Task: estimate the r²SCAN+rVV10 result for the band of the rock of CH3 bonded to Si (mixed with the antisymmetric Si-C stretch of CH3 bonded to Si; the 2nd highest in wavenumber of 3 such; 2 modes per cell) at the reacting site before the step O-SiMe3* + SiH2(NEt2)2 → O-SiH2(NEt2)* + SiMe3(NEt2) (earlier: SiMe3(NMe2) binds at O-H and loses NMe2 as HNMe2) on α-cristobalite SiO2(101) with 4.9 single silanols per nm² (1.6 nm² cell) (remark: not checked against measurements).
Answer: infrared intensity per cell for polarization perpendicular to the surface 0.1 km/mol